1. Ni5Al2Ge [C2/m], Cu_Al, 1 of 8 replaced: DFT-LDA (remark: doubtful: the average over energy may be far from the value at the Fermi level itself, and can even change the other way) density of states N(E) averaged over approximately E_F ± 0.4 eV 0.619 states/eV per atom
2. ordered Al0.75Ga0.25P0.5As0.5 [I4/mmm]: DFT (PBEsol) ρ 4.378 g/cc, mean nearest-neighbour (NN) spacing 2.572 Å, unit-cell parameter a 5.156 Å, c-axis lattice parameter 10.35 Å, average distance from Al to its 6 nearest neighbors 2.578 Å, average distance from Ga to its 6 nearest neighbors 2.589 Å
3. V11Mo [Immm], (001) surface, 19.0 Å film: HSE06 hybrid DFT calculated band gap 0.00 eV
4. NbAs2 (niobium diarsenide) [C2/m], Ga_As (8-fold site), 1 of 24 replaced: r2SCAN meta-GGA unit-cell parameter a 9.397 Å, unit cell dimension b 3.421 Å, c-axis lattice parameter 7.830 Å, mean distance between the dopant and its 8 nearest neighbours 2.955 Å, volume change per atom 0.051 %
5. BaAu4In6 [P-6m2], Ag_In (11-fold site), 1 of 18 replaced: vdW-DF2 (remark: doubtful: it includes the strain energy of another functional's geometry) substitution energy -0.17 eV
6. Sc3RuAl3Sn2 [P-62m], (10-10) facet, 18.0 Å thick film: DFT (PBEsol) work function 3.68 eV
7. Ga5AlAs5Sb [Cm], neutral H_i, calculated in a cell of 36 atoms: HSE06 hybrid DFT calculated maximum gap around the Fermi energy 1.033 eV, calculated HOMO-LUMO gap 0.000 eV
8. Sc3Co2Zn3 [P-62m], neutral v_Zn, calculated in a cell of 24 atoms: r2SCAN meta-GGA mean outward NN displacement Δr around the defect 0.022 Å, largest host-atom relaxation distance 0.292 Å
9. Hf2AlC MAX phase, (11-20) facet, 6.5 Å thick film: HSE12 (remark: doubtful: it includes the strain energy of another functional's geometry) surface energy σ 2.49 J/m^2
10. La2NiGaSi2 [Imm2], (100) surface, 4.1 Å film: DFT (PBEsol) density of states N(E) averaged over approximately E_F ± 0.2 eV 0.843 states/eV per atom
11. Na5HCl4 [I4/mmm], neutral F interstitial, 30-atom cell: DFT (PBEsol) total magnetic moment per cell 1 μ_B, largest local spin magnetic moment μ_spin 0.240 μ_B
12. Sc4Rh2CuZn [R-3m], (10-10) surface, 3.9 Å film: HSE06 hybrid DFT density of states N(E) averaged over approximately E_F ± 0.2 eV 0.543 states/eV per atom